[HSE06] FeTa3S6 in P6322: calculated band gap = 0.00 eV; vs lab value: band gap 0 eV (metallic, no gap)